crystal & space group & case & theory & remark & result \\
\hline
bare (110)-oriented molybdenum surface & - & surface Mo atom (bonded to 10 Mo, and to C of the adsorbate; level with the adsorbate-free surface's top heavy atom; one of 2 alike) beside reacted GaEt3 (split into C4H10Ga (on Mo) and C2H5 (on Mo)), coverage 0.89 per nm² & PBEsol ΔSCF on r2SCAN+rVV10 geometries & its lab check passed, but had no case like this; other products may be lower & Mo 3d5/2 BE (vs. E_F, one-point calibration to experiment) 227.72 eV; Mo 3d5/2 chemical shift referenced to the substrate's own Mo 3d5/2 line -0.18 eV \\
the gas-phase abstraction Ru(chd)(CO)3 + CH3 → Ru(cyclo[CH2CHCHCHCHCH])(CO)3 + CH4 & - & chd: 1,3-cyclohexadiene & transition-state theory with Eckart tunneling on PW6B95-D3(BJ)//ωB97X-D3(BJ) & not checked against measurements & log10 of the high-pressure-limit rate constant (cm³ molecule⁻¹ s⁻¹) at 100 °C -15.7; log10 of the high-pressure-limit rate constant (cm³ molecule⁻¹ s⁻¹) at 200 °C -15.2; log10 of the high-pressure-limit rate constant (cm³ molecule⁻¹ s⁻¹) at 300 °C -14.8; log10 of the high-pressure-limit rate constant (cm³ molecule⁻¹ s⁻¹) at 400 °C -14.5 \\
the gas-phase dissociation Al(allyl)3⁺ (rearranged) → Al(allyl)2 + allyl⁺ & - & - & ωB97M-V//ωB97X-D3(BJ) & not checked against measurements & dissociation energy D_0 3.21 eV \\
a-InGaZnO4 (low density, 5.53 g/cc) & - & O atom (bonded to 2 Ga and 1 Zn; 1.83 Å from the defect) at interstitial H (charge -1; as a hydroxyl; nearest metals Ga at 2.4 Å, Zn at 2.5 Å, Zn at 2.5 Å, Zn at 2.9 Å and Ga at 3.1 Å) & HSE06 on r2SCAN geometries & such values missed their lab check; a learned potential made the glass; it may ionize in a larger cell; metals trap two of the electrons, and in HSE06 such forms are almost never as stable as charge +1; includes a lasting rearrangement of the glass & NQCC C_Q for ¹⁷O 3.48 MHz \\
ZnO & - & Mg_Zn center, neutral, averaged over directions & PBEsol (partly with r2SCAN force constants) + T-matrix and Boltzmann transport & the same calculation in r2SCAN missed its lab check & 300 K lattice thermal conductivity at a defect density of 1E17 cm-3 46.4 W m⁻¹ K⁻¹; lattice thermal conductivity at 300 K for a defect concentration of 1 × 10¹⁸ cm⁻³ 46.3 W m⁻¹ K⁻¹; κ_ph (T = 300 K, n_def = 1 × 10¹⁹ cm⁻³) 45.9 W m⁻¹ K⁻¹; lattice thermal conductivity at 300 K for a defect concentration of 1 × 10²⁰ cm⁻³ 42.1 W m⁻¹ K⁻¹; κ_L at 300 K with 1 × 10²¹ defects/cm³ 27.1 W m⁻¹ K⁻¹ \\
HMe-amd adsorbed on Ni(111) & - & HMe-amd: N,N'-dimethylacetamidine & optB88-vdW//rev-vdW-DF2 & the same calculation in rev-vdW-DF2 missed its lab check & adsorbate binding energy (negative = attractive) -1.64 eV; E_form (ref. CH4(g), NH3(g), H2(g)) 2.85 eV \\
GaN (wurtzite) & - & (0001) film at -3% biaxial strain, uniform polarization reversal through the layered hexagonal structure & r2SCAN & not checked against measurements & ΔE_sw (switching barrier) 693.8 meV per formula unit \\
tetragonal (P42/nmc) Hf0.5Zr0.5O2 with Ni on 6.25% of the cation sites and compensating vacancies on 3.12% of the O sites & - & stress-free, one quasi-random Hf15Zr15Ni2O62 cell & LDA & the same calculation in r2SCAN+rVV10 missed its lab check & relative energy (polar Pca2_1 phase = 0) -10.9 meV per formula unit \\
tetragonal SrTiO3 & I4/mcm & vacancy of O next to a vacancy of Sr, charge +1, spin 1/2, on the O site with 4 Sr and 2 Ti at a mean 2.49 Å, about C1 symmetry & PBEsol on HSE06 geometries & this charge is never the stable one; some of the distortion may be the host's own & spin population summed over all O atoms 1.06 electrons; spin population summed over all Sr atoms -0.01 electrons; spin population summed over all Ti atoms -0.05 electrons \\
the gas-phase dissociative ionization e⁻ + ReOF2 → ReOF⁺ + F + 2 e⁻ & - & - & r2SCAN-D4//ωB97X-D3(BJ) & not checked against measurements & thermodynamic energy threshold E_thr at 0 K 14.64 eV \\
monoclinic HfO2 & P21/c & Al on Hf's site next to N on O's site, charge -1, spin 1/2, on the O site with 3 Hf at a mean 2.08 Å, about C1 symmetry, nucleus: Hf with 6 O at 2.03 to 2.28 Å and 1 N at 2.17 Å, 2.17 Å from the atom with the most spin & PBEsol on HSE06 geometries & this charge is never the stable one; the isotropic part lacks core polarization & ¹⁷⁷Hf Fermi contact hyperfine interaction -24.4 MHz; b(¹⁷⁷Hf) in A∥ = a + 2b 1.04 MHz \\
bare (110)-oriented tungsten surface & - & surface W atom (bonded to 10 W, and to C and Ru of the adsorbate; 0.1 Å above the adsorbate-free surface's top heavy atom) beside intact adsorbed Ru(EtCp)2, coverage 0.88 per nm² & RPBE ΔSCF on r2SCAN+rVV10 geometries & its lab check passed, but had no case like this; partly dissociated, with a bond stretched by over 18% & W 4f7/2 BE (vs. E_F, one-point calibration to experiment) 31.35 eV; W 4f7/2 chemical shift referenced to the substrate's own W 4f7/2 line -0.05 eV \\
hydrogenated amorphous silicon carbonitride (SiCN:H) with 21% H (modelled as Si46N32C26H28) & - & one CO2 molecule, at one cell's lowest site, centred 2.44 Å from the nearest atom of the undisturbed glass, closest contact C to H 2.52 Å, at rest & r2SCAN+rVV10 & the glass is a bond-switching model; for the intact gas, which may also react with the glass & highest harmonic frequency of the guest (host atoms fixed) 2400 1/cm; harmonic vibrational frequency of the guest's 2nd highest mode with the glass atoms frozen 1350 1/cm; 3rd highest harmonic eigenfrequency of the guest with the glass immobilised 630 1/cm; 4th highest guest harmonic frequency in the frozen-host approximation 610 1/cm; 5th highest guest harmonic frequency in the frozen-host approximation 140 1/cm; 6th highest guest harmonic frequency in the frozen-host approximation 100 1/cm \\
amorphous InGaZnO_x (In/Ga/Zn molar ratio 1/2/1) & - & O atom (of those within 4 Å) whose 1s level changes most at an O vacancy holding one H (charge +1) & r2SCAN ΔSCF & not checked against measurements; a learned potential made the glass; without the cell's charged background, about 0.2 eV higher per unit of positive charge; some sites include a lasting rearrangement of the glass & mean shift in O 1s core-electron binding energy (ΔCEBE) across 12 sites, measured from the oxygen average in the defect-free film 0.20 eV; O 1s core-level shift (CLS) from the mean O 1s BE of the defect-free film, minimum across 12 sites -0.14 eV; O 1s core-level binding energy shift relative to the O average in the defect-free film (maximum over 12 sites) 0.91 eV \\
gas-phase reaction ZrCp2Me2 + H2O → ZrCp2Me(OH) + CH4 & - & - & ωB97M-V//PBE0-D3(BJ) & not checked against measurements; the barrier from the reactants' complex may be much higher & enthalpy of activation at 298 K (one step, relative to separated reactants) 23.4 kJ/mol; ΔG‡ (298 K, 1 bar), one step, relative to separated reactants 74 kJ/mol; ΔG‡ (500 K, 1 bar), one step, relative to separated reactants 108 kJ/mol; ΔG‡ (700 K, 1 bar), one step, relative to separated reactants 142 kJ/mol \\
alpha-quartz SiO2 & - & Au_Si center, charge -2, spin 1/2, about C1 symmetry, nucleus: Si with 4 O at 1.56 to 1.65 Å, 3.35 Å from the atom with the most spin & HSE06 & the isotropic part lacks core polarization & ²⁹Si Fermi contact term -5.80 MHz; axial component b of the ²⁹Si hyperfine tensor (A∥ = a + 2b) -1.98 MHz \\